Within MACE-MPA-0+D3(BJ) (machine-learned potential), rhombohedral F6NiSr (space group R-3m) (-4.5% biaxial strain in the (11-20) plane) is found to have an energy relative to the unstrained cell of 18.63 meV/atom and a mean in-plane stress, positive in tension of -5.636 GPa. When CuInS2 (chalcopyrite, I-42d) is measured, the thermal conductivity is 0.037 W/(cm K). trigonal CuInS2 (space group P3m1) was studied in DFT-PBEsol (remark: doubtful), where its lattice thermal conductivity along the c axis at 300 K equals 4.211 W/(m K). Within PET-MAD-S 1.6 (machine-learned potential), monoclinic Au2Na2Se4Th (space group C2/m) is found to have a lowest optical phonon at the zone centre (negative if imaginary) of 43.54 cm⁻¹. Within DFT-r2SCAN, BiNbO4 (space group I41/amd) is found to have a hole mass (harmonic mean over directions) of 0.642 m_e.